Calculations on adsorbed layer of H atoms on Co/Si-terminated CoSi(100) (surface cell area 1.17 nm²) with rev-vdW-DF2 (remark: lies above a mixture of thinner and denser layers in rev-vdW-DF2) yield a Φ at 2.6 adsorbates per nm² of 4.93 eV, an average Bader charge per adsorbate at a coverage of 2.6 nm⁻² of -0.43 e, a Φ at 5.1 adsorbates per nm² of 5.00 eV and an average Bader charge per adsorbate at a coverage of 5.1 nm⁻² of -0.37 e.
With rev-vdW-DF2, we obtain for CHC adlayer on the Ni/Si-terminated NiSi(111) surface (surface cell area 1.16 nm²) (remark: the surface itself rearranges; at best metastable in rev-vdW-DF2) a Φ at 8.6 adsorbates per nm² of 3.70 eV and an average Bader charge per adsorbate at a coverage of 8.6 nm⁻² of -1.67 e.
With RPBE//r2SCAN+rVV10, we obtain for the clean RuAl(110) surface after uptake of 8.0 Br atoms/nm² (1.00 nm² surface cell) (remark: r2SCAN+rVV10 missed its lab check on level shifts; r2SCAN+rVV10's magnetism here may be an artefact) a vacuum level relative to the Fermi level of 4.38 eV and a change in surface work function compared with the surface before modification of -0.20 eV.
Calculations on a free-standing 0.94 nm diameter [111] nanowire of W (Im-3m) (12 atoms per repeat) with PBEsol on rescaled r2SCAN geometries (remark: this method missed its lab check on elements' work functions) yield a workfunction ϕ of 4.52 eV.
With PBEsol on rescaled r2SCAN geometries, we obtain for a free-standing [100] nanowire (d = 0.43 nm) of rhodium monosilicide (Pnma, #62) (6 atoms per unit cell, composition Rh₃Si₃) (remark: this method missed its lab check on elements' work functions; partly reconstructed from the ideal cut) a workfunction ϕ of 3.95 eV.
Calculations on initially unpassivated aluminum (100) surface with fluorine adsorbed to an areal density of 3.1 atoms/nm² (1.27 nm² surface cell) with r2SCAN+rVV10 (remark: a rebuilt layer, which a real surface needn't reach; this method missed its lab check on level shifts) yield a vacuum level relative to the Fermi level of 4.58 eV and a change in surface work function compared with the surface before modification of 0.16 eV.
With rev-vdW-DF2, we obtain for atomic phosphorus adsorbed as a layer on Al-terminated θ-CuAl₂(001) (surface cell area 1.46 nm²) (remark: the surface itself rearranges; may be far too high, as forms that rebuild the surface were set aside) a Φ at 10.9 adsorbates per nm² of 5.18 eV, an average Bader charge per adsorbate at a coverage of 10.9 nm⁻² of -1.08 e, a Φ at 13.7 adsorbates per nm² of 5.17 eV and an average Bader charge per adsorbate at a coverage of 13.7 nm⁻² of -0.71 e.
With r2SCAN+rVV10, we obtain for Co grown pseudomorphically on Cu(110) (1 ML coverage) a vacuum level relative to the Fermi level of 4.42 eV, a shortest bond from the contact layer to a substrate Cu atom of 2.43 Å, an average Bader charge of the first-layer atoms of 0.12 e, a surface-layer spin moment per atom, magnitude, from Hirshfeld analysis of 2.01 μB and a top-layer d-band center, εd − EF of -1.46 eV.